First-principles data

- wurtzite aluminium nitride [P63mc], germanium at the aluminum position complexed with a nitrogen-site vacancy (GeAl–VN), charge -3, spin 1/2, about Cs symmetry, nucleus: Al with 3 N at 1.91 to 1.92 Å and 1 Ge at 2.37 Å, 2.37 Å from the atom with the most spin: DD-PBE0 on HSE06 geometries quadrupole coupling eQVzz/h of ²⁷Al -4.72 MHz, net spin on the atom (in its Voronoi cell) 0.029 electrons
- α-aluminium oxide [R-3c], cadmium at the aluminum position (CdAl), charge +1, spin 1, about C3 symmetry, nucleus: Al with 6 O at 1.84 to 2.01 Å, 2.01 Å from the atom with the most spin: PBEsol on HSE06 geometries quadrupole coupling eQVzz/h of ²⁷Al 4.43 MHz, net spin on the atom (in its Voronoi cell) -0.004 electrons